Simulation summary

* Na2BaMgPNO8 (P3), +1.2% uniaxial strain along [11-20]: GGA-PBE average electron effective mass 0.63 m₀